Computed values

r2SCAN predicts that Na$_3$Ba$_2$CaP$_2$Sb [Amm2, orthorhombic] has an average nearest-neighbor distance around Ca (CN = 15) of 3.619 Å.